Simulation summary

Compound; Case; Theory; Remark; Quadrupole coupling C_Q of ⁶⁷Zn [MHz]
amorphous InGaZnO_x (In/Ga/Zn molar ratio 2/1/1); Zn atom (bonded to 4 O at 1.92 to 2.10 Å), quenched structure 1, no defects; r2SCAN with semicore states; "such values missed their lab check; a learned potential made the glass"; -24.0